First-principles data

a-SiO2 with 4.1 Si-CH3 groups/nm², etch step (*O)2Si(CH3)2 + HF(g) + HF(g) → (*O)2SiF(CH3) + CH4(g) + HF(g) (HF replacing CH3, with a second HF as the proton's relay), at the Si that starts bonded to O at 1.64, O at 1.65, C at 1.84 and C at 1.85 Å, whose 1.85 Å bond breaks, 1.45 nm² cell
functional: HSE06-D3(BJ)//r²SCAN+rVV10
remark: r2SCAN+rVV10 missed its lab check on barriers; may include the release of crowding strain; one patch of a glass that a learned potential made; one site of one small amorphous model
activation barrier (from the adsorbed state): 2.18 eV
transition-state energy (relative to the separated reactants): 1.34 eV
reverse barrier (from the adsorbed products): 3.36 eV